First-principles data

crystal & symmetry & functional & electronic DOS in a window of about ±0.4 eV centered on the Fermi energy [states/eV per atom] \\
\hline
Zr-Ga-Al compound ZrGaAl2 & P4/mmm, No. 123 & rSCAN & 0.420 \\